formula, space group, theory, elastic constant (C11) [GPa], elastic constant (C12) [GPa], elastic constant (C13) [GPa], elastic constant (C22) [GPa], elastic constant (C23) [GPa], elastic constant (C33) [GPa]
NH4V(HPO3)2, Cmc21, r2SCAN+U+rVV10, 196, 60.0, 28.4, 160, 28.6, 45.2